Formula, Space group, Functional, Refractive index at 589 nm (across c), Refractive index at 589 nm (along c), expt.
wurtzite SZn, -, r2SCAN shifted to the HSE06 gap, 2.36, 2.38, "SZn (hexagonal, P63mc): refractive index 2.36 (at 633 nm, along c); SZn (wurtzite, P63mc): refractive index 2.356 (at 589.3 nm, in the basal plane, 293 K)"
CdGeHgSe4, I-4, r2SCAN+rVV10 shifted to the HSE06 gap, 3.20, 3.18, -